GaAl3N4 (P-43m), at 12 GPa by PBEsol -> a-axis lattice constant 4.330 Å, density ρ 4.227 g/cm³, average nearest-neighbour interatomic distance 1.869 Å, smallest first-neighbour distance of gallium 1.915 Å, distance from Ga to its farthest first-shell neighbor 1.915 Å, change in cell volume -5.283 %